{"compound": "non-crystalline In-Zn oxide of metal composition In:Zn = 5:1", "system": "O atom (bonded to 3 In; 3.58 Å from the defect) at an O vacancy (charge +2; the missing O was bonded to 4 In; nearest metals In at 2.1 Å, In at 2.2 Å, In at 2.4 Å, In at 2.8 Å and In at 3.6 Å)", "method": "DFT-r2SCAN", "remark": "not checked against measurements; a learned potential made the glass; without the cell's charged background, about 0.2 eV higher per unit of positive charge; with the core hole its sign may differ", "initial-state contribution to the O 1s binding energy shift from the average over O atoms in the defect-free film [eV]": -0.29, "initial-state O 1s core-level shift (CLS) from the same atom's binding energy in the pristine structure [eV]": -0.17}
{"compound": "the gas-phase dissociative ionization e⁻ + CHFClI → CFClI + H⁺ + 2 e⁻", "method": "B2GP-PLYP-D3(BJ)//ωB97X-D3(BJ)", "remark": "this method's mean absolute error is over its lab check's limit", "reaction threshold energy from thermochemistry at 0 K [eV]": 17.54}